First-principles data

PBEsol gives Au2ScHgSi2 (No. 187) (+3% biaxial strain in the (0001) plane) a volume of 18.3 Å³ per atom.